Computed values

Within r²SCAN+rVV10, polar Pca2₁ Hf0.5Zr0.5O2 with cation-site fractions of 6.25% Ca and 6.25% W (zero stress, one Hf14Zr14Ca2W2O64 SQS supercell, coherent switching, oxygen moving across the cation planes, Pbcm pathway) is found to have a volume per cation site (at the transition state) of 32.90 Å³ and a calculated band gap (at the transition state) of 2.80 eV.

Within DD-r²SCAN, an O-for-N substitution (O(N)) in c-BN (spin-polarized, total moment 1 μB at charge state 0 and 0 μB at charge state -1) (remark: one charge is never the lowest (negative U); such barriers missed their lab check, and real ones can be far lower) is found to have a classical capture barrier from the configuration-coordinate curves (electron capture at charge 0) of 0.15 eV and a Marcus capture barrier (electron capture at charge 0) of 0.10 eV.

Within DFT (r2SCAN), a Ga atom (neighbours O at 1.85, 1.86 and 1.91 Å; H at 1.54 Å; nearest metal Zn at 3.01 Å; 1.54 Å from the defect) at an O vacancy holding one H (charge -1; as H on metal; the missing O was bonded to 1 In, 1 Ga and 1 Zn; nearest metals Ga at 2.1 Å, Zn at 2.3 Å, Zn at 3.1 Å, In at 3.4 Å and Zn at 3.5 Å) in amorphous In-Ga-Zn-O (In:Ga:Zn = 1:3:6) (remark: such values missed their lab check; a learned potential made the glass; it may ionize in a larger cell; metals trap two of the electrons, and in HSE06 such forms are almost never as stable as charge +1) is found to have a quadrupole coupling C_Q of ⁷¹Ga of -28.3 MHz and a field-gradient asymmetry η of 0.58.

interstitial H near the interface of Al2O3 on As-terminated In0.5Ga0.5As(001) (In0.5Ga0.5As side, 1.3 Å from interface 2, where Al2O3 meets the lower As-terminated (001) surface of In0.5Ga0.5As, binds to 1 As in charge state +1 and to 1 As in charge state -1) was studied in TASK (remark: one site in one model; not converged with the cell's size; a charge may be bound only by the small cell; the same calculation in HSE06 missed its lab check), where its effective correlation energy U (charge 0) equals -0.50 eV.

an extra Co atom in amorphous fluorosilicate glass (SiOF) with 7% F (charge state -1, ground-state site in each structural model, averaged over models) was studied in DFT (r2SCAN) (remark: the glass is a bond-switching model), where its Bader charge of Co equals 0.41 e and its net spin moment equals 2 μB.

the CHI⁻ + F dissociation channel of electron attachment to an isolated CHFI molecule was studied in ωB97M-V//ωB97X-D3(BJ) (remark: not checked against measurements), where its thermochemical threshold energy at 0 K equals 3.15 eV.

An O atom (neighbours In at 2.11 Å (which has 5 O), In at 2.18 Å (6 O), In at 2.18 Å (6 O), In at 2.46 Å (6 O)) in amorphous In-Ga-Zn-O (In:Ga:Zn = 2:1:2) (no defects, quench #2) was studied in DFT (r2SCAN) (remark: not checked against measurements; a learned potential made the glass), where its initial-state O 1s binding-energy shift (relative to its element's mean in the defect-free film) equals 0.02 eV.

Within G0W0@r²SCAN + r²SCAN+rVV10 relaxation energies, a Ga-for-W substitution (Ga(W)) in tungstenite (S2W) (P6_3/mmc) (remark: a lower state may be missing; not converged with the cell's size; not checked against measurements) is found to have a transition level above valence band (-1/-2) of 0.92 eV.